Simulation summary

LAK gives SnMoV2 (Ama2, #40) (+1.5% biaxial strain parallel to (010)) (remark: doubtful: the average over energy may be far from the value at the Fermi level itself, and can even change the other way) an average DOS within approximately ±0.2 eV of the Fermi level of 0.484 states/eV per atom.
DFT-PBEsol predicts that WTa7 (C2/m, #12) (+2.25% shear deformation between [010] and [001]) has an average DOS within approximately ±0.2 eV of the Fermi level of 1.113 states/eV per atom, a strain energy of 1.837 meV/atom and a shear stress of 1.624 GPa.
optPBE-vdW gives Bi2YbO4I (P4/mmm, #123) an average DOS within approximately ±0.2 eV of the Fermi level of 0.611 states/eV per atom.
DFT-PBEsol predicts that In3MgEu4 (R-3m, #166) has an average DOS within approximately ±0.2 eV of the Fermi level of 2.169 states/eV per atom, a spin polarization near the Fermi level of 72.05 %, a polycrystalline shear modulus in the Voigt-Reuss-Hill approximation of 19.05 GPa, a Young's modulus (Voigt–Reuss–Hill average) of 48.63 GPa, an elastic constant C11 of 75.67 GPa and an elastic constant C12 of 21.73 GPa.
HLE17 predicts that BiY2O2 (I4/mmm, #139) (under an applied pressure of 5 GPa) has an average DOS within approximately ±0.2 eV of the Fermi level of 0.127 states/eV per atom.
DFT (LDA) predicts that SbGaSeTe2 (R3m) has an average DOS within approximately ±0.2 eV of the Fermi level of 0.205 states/eV per atom.
DFT-PBEsol predicts that rock-salt GaTe (Fm-3m) has an average DOS within approximately ±0.2 eV of the Fermi level of 0.386 states/eV per atom and a Fermi velocity averaged over the Fermi surface of 11.79 10⁵ m/s.
rSCAN predicts that LaZn2GeC (Cmcm) has an average DOS within approximately ±0.2 eV of the Fermi level of 0.410 states/eV per atom.